compound & space group & case & functional & result & observed \\
\hline
MoRu & #166 & - & N12 & computed band gap 0.0 eV & Mo0.5Ru0.5 (alloy): band gap 0 eV (a metal, no gap) \\
A15 V3Si & #223 & under uniaxial strain of +0.75% in the [111] direction & vdW-DF2 & average DOS within approximately ±0.2 eV of the Fermi level 1.640 states/eV per atom; strain energy 0.218 meV per atom; uniaxial stress (tension positive) 0.976 GPa & - \\
ZrMn2Zn3 & P4/mmm & - & DFT-r2SCAN & net magnetization 0.0 Bohr magnetons per atom & - \\
C6H6GaIO2 & P-1 & - & rVV10 & computed band gap 3.0 eV & - \\
Na2CaHfTe4 & P2/m & +2% biaxial strain in the (010) plane & r2SCAN+D3(BJ)-ATM & cell volume per atom 31 Å³/atom & - \\
As4PbS8 & #216 & pressurized to 4.5 GPa & DFT-r2SCAN & spectral reflectance at 589 nm 37.03 %; real refractive index (589 nm) 4.044; Im(ñ) at 589 nm 0.496; real refractive index (193 nm) 1.352; Im(ñ) at 193 nm 2.376 & - \\
Cu2AlBS4 & C2 & - & DFT-HSE06 & strong-absorption onset (α = 10 μm⁻¹) 4.167 eV; spectral reflectance at 589 nm 18.46 %; real refractive index (589 nm) 2.506; Im(ñ) at 589 nm 0.000; real refractive index (193 nm) 2.512; Im(ñ) at 193 nm 1.345 & - \\
CoNi7 & #139 & - & EAM (force field) & Hill-averaged shear modulus GH 82.66 GPa; Hill-averaged Young's modulus 215.0 GPa; C11 241.5 GPa; C12 149.1 GPa; C13 149.0 GPa; C33 241.4 GPa & - \\
Nb11W & #71 & pressurized to 20 GPa & HISS & cell volume per atom 16 Å³/atom & - \\
U2BiN2 & #139 & +0.8% (001) biaxial strain & MACE-MPA-0 (machine-learned potential) & strain energy 1.394 meV per atom; mean in-plane stress σ∥ (positive = tensile) 1.449 GPa & - \\
Hf4Ir2Co & R-3m & - & DFT-PBEsol & average DOS within approximately ±0.2 eV of the Fermi level 0.632 states/eV per atom; spin polarization ratio near the Fermi energy 20.19 %; max. atomic spin moment ms 0.783 μ_B & - \\
SnGe5SeTe5 & Pm & - & DFT-PBEsol & formation energy per atom -0.1 eV atom⁻¹ & - \\